| Crystal | Space group | System | Functional | Remark | Result |
|---|---|---|---|---|---|
| Ir(cyclo[CCH2CH2CHCHCH2CH2CH])(MeCp) adsorbed on Ir(100) | - | - | rev-vdW-DF2 | this method missed its lab check; an adsorbate's ring lies on the surface, and has nearly left its metal | formation energy (against Ir(s), CH4(g) and H2(g)) 10.27 eV |
| ordered Hf$_{0.5}$Zr$_{0.5}$O$_{2}$ | Pc | F$_{O}$-Sr$_{Hf}$ associate, polar orthorhombic phase, Hf and Zr in alternate (001) planes, charge 0, spin 1/2, on the O site with 2 Hf and 1 Zr at a mean 2.11 Å, about C1 symmetry, nucleus: Sr with 1 F at 2.25 Å and 7 O at 2.31 to 3.13 Å, part of the defect, 4.67 Å from the atom with the most spin | DFT-HSE06 | this charge is never the stable one; the defect's images may have set the spin's place; the isotropic part lacks core polarization | isotropic ⁸⁷Sr hyperfine coupling a -4.19 MHz; axial ⁸⁷Sr hyperfine coupling b (A∥ = a + 2b) -2.54 MHz |
| reaction [Ag(C$_{3}$H$_{4}$N$_{2}$)(H$_{2}$O)$_{2}$]⁺ + C$_{3}$H$_{4}$N$_{2}$ ⇌ [Ag(C$_{3}$H$_{4}$N$_{2}$)$_{2}$]⁺ + 2 H$_{2}$O in water | - | ligand, in any protonation state: pyrazole | r2SCAN-D4/SMD//B3LYP-D4 with 12 explicit outer waters | the same calculation in ωB97M-V/SMD missed its lab check; the method's mean absolute error on like measurements is 2.9 log units | log10 of the binding constant at 25 °C 3.7 |
| SiH$_{3}$ on Co/Si-terminated CoSi(100) with preadsorbed acac (2.6 nm⁻²) | - | 1.56 nm² cell, acac: acetylacetonate | r2SCAN+rVV10//rev-vdW-DF2 | the same calculation in rev-vdW-DF2 missed its lab check on clean surfaces; the slab's lower magnetic state isn't used | formation energy (against SiH4(g) and H2(g)) -0.45 eV |
| a-HfO$_{2}$ functionalized with OH at 6.7 groups/nm² | - | C atom (in C6H16HfN2; bonded to 3 H and N; one of 2 alike) of the adsorbed product of the step O-H* + O-Hf(NEtMe)3* → (O)2Hf(NEtMe)2* + HNEtMe (earlier: Hf(NEtMe)4 binds at O-H and loses NEtMe as HNEtMe), surface coverage 0.84 nm⁻² | HSE06 ΔSCF on r2SCAN+rVV10 geometries | its lab check passed, but had no case like this; one small patch, and a learned potential made the glass; the product may have lower forms | core-level C 1s binding energy (from the vacuum level of the adsorbate-free surface, calibrated to one measured line) 289.88 eV |
| cubic gallium antimonide | - | Mn$_{i}$ defect | DFT-HSE06 | an unsure finite-size correction; a lower state may be missing; this method missed its lab check on levels | emission width at 300 K (hole capture at charge +1) 0.23 eV |
| reaction Sc(Me-amd)Cp2* → Sc(cyclo[CCHCHCHCH])(Me-amd)(Cp)* + H* on Al/Sc-terminated Al3Sc(111) precovered with 2.0 (Cp) per nm² | - | 2.03 nm² cell, Me-amd: N,N'-dimethylacetamidinate | harmonic transition-state theory on rev-vdW-DF2 | this method missed its lab check on clean surfaces' barriers; may be too fast, as any rise to the separated fragments isn't counted | log10 of the forward rate constant in s⁻¹ (200 °C) 0.4; log10 of the forward rate constant in s⁻¹ (300 °C) 2.4; log10 of the forward rate constant in s⁻¹ (400 °C) 3.9 |
| CHOH on N(CH$_{3}$)$_{2}$-precovered Mo(110) (2.7 N(CH$_{3}$)$_{2}$/nm²) | - | 1.12 nm² of surface per periodic cell | r2SCAN+rVV10//rev-vdW-DF2 | the same calculation in rev-vdW-DF2 missed its lab check on clean surfaces | formation energy (against CH4(g), H2O(g) and H2(g)) 1.00 eV |
| amorphous In-Zn mixed oxide with a molar In-to-Zn ratio of 1:3 | - | O atom (bonded to 2 In and 1 Zn; 2.90 Å from the defect) at an O vacancy holding one H (charge +1; as H on metal; the missing O was bonded to 4 Zn; nearest metals Zn at 1.9 Å, Zn at 2.0 Å, Zn at 2.1 Å, Zn at 2.7 Å and Zn at 3.4 Å) | HSE06 on r2SCAN geometries | such values missed their lab check; a learned potential made the glass | quadrupole coupling C_Q of ¹⁷O 4.39 MHz |
| O diffusion along the coincidence interface of Cu(111) with Ru(0001) | - | matched at 13:12 surface cells, rotated by 16.1°, Ru strained by -2.7% and -2.7% | DFT-PBEsol | the same calculation in r2SCAN missed its lab check; an idealized interface | energy of the interstitial O above the most stable state of O there 0.00 eV |
| non-crystalline In–Ga–Zn oxide with [In]:[Ga]:[Zn] = 1:1:4 | - | O atom (bonded to 1 Ga and 3 Zn; 3.51 Å from the defect) at interstitial H (charge -1; as H on metal; nearest metals Zn at 1.8 Å, Ga at 1.8 Å, Zn at 2.2 Å, Zn at 2.5 Å and Zn at 2.7 Å) | DFT-r2SCAN | such values missed their lab check; a learned potential made the glass; usually not the lowest form at this charge | quadrupole coupling C_Q of ¹⁷O 2.55 MHz; field-gradient asymmetry η 0.85 |
| non-crystalline In–Ga–Zn oxide with [In]:[Ga]:[Zn] = 10:1:1 | - | O atom (bonded to 4 In at 2.11 to 2.18 Å), quenched, defect-free, sample ID 6 | r2SCAN with semicore states | such values missed their lab check; a learned potential made the glass | quadrupole coupling C_Q of ¹⁷O 2.01 MHz |
| diamond-cubic germanium | - | Al$_{Ge}$-In$_{Ge}$ associate, total spin moment of 0 μB in the 0 charge state and 1 μB in the -1 charge state | HSE06 + one-dimensional multiphonon theory | the pair isn't bound at some charges; the carrier changes its orbital on the way; from an extrapolated curve; near or past the s-wave limit, so it only shows fast capture; such values missed their lab check badly, and real capture can be far faster | direct multiphonon capture cross-section at 300 K (hole capture at charge -1) 2.6e-13 cm²; direct multiphonon capture cross-section at 150 K (hole capture at charge -1) 5.8e-13 cm²; direct multiphonon capture cross-section at 450 K (hole capture at charge -1) 1.6e-13 cm²; direct multiphonon capture coefficient at 300 K (hole capture at charge -1) 4.9e-06 cm³/s; activation energy of the capture cross-section near 300 K (hole capture at charge -1) -0.03 eV |
| ruthenium | P6$_{3}$/mmc | ordered alloy with rhenium at a site fraction x = 1/16 on the ruthenium sublattice, charge-neutral Ru$_{15}$Re cell with P$\bar{6}$m2 symmetry, under [0001] uniaxial tensile stress, remaining stresses zero | DFT-r2SCAN | - | strain energy (at 1% tensile strain) 2.4 meV/atom; strain energy (at 2.5% tensile strain) 14.8 meV/atom; strain energy (at 5% tensile strain) 56.9 meV/atom; strain energy (at 7.5% tensile strain) 122.1 meV/atom; strain energy (at 8.8% tensile strain) 161.9 meV/atom; strain energy (at 10% tensile strain) 205.8 meV/atom |
| β-silicon nitride | - | C$_{N}$-Mg$_{Si}$ associate, charge 0, spin 1/2, on the N site with 3 Si at a mean 1.73 Å, about C1 symmetry, nucleus: N with 3 Si at 1.73 to 1.74 Å, 2.75 Å from the atom with the most spin | DFT-HSE06 | - | isotropic ¹⁴N hyperfine coupling a 9.98 MHz; axial ¹⁴N hyperfine coupling b (A∥ = a + 2b) 2.93 MHz; quadrupole coupling eQVzz/h of ¹⁴N -2.15 MHz; field-gradient asymmetry η 0.11; net spin on the atom (in its Voronoi cell) 0.052 electrons; net s spin on the atom (in its PAW sphere) 0.004 electrons |
| amorphous In-Zn oxide (In:Zn = 1:5) | - | O atom (bonded to 1 In and 3 Zn; 3.00 Å from the defect) at an O vacancy (charge +2; the missing O was bonded to 1 In and 3 Zn; nearest metals Zn at 2.2 Å, In at 2.3 Å, Zn at 2.3 Å, Zn at 2.5 Å and Zn at 3.3 Å) | DFT-r2SCAN | such values missed their lab check; a learned potential made the glass | quadrupole coupling C_Q of ¹⁷O -2.11 MHz; field-gradient asymmetry η 0.70 |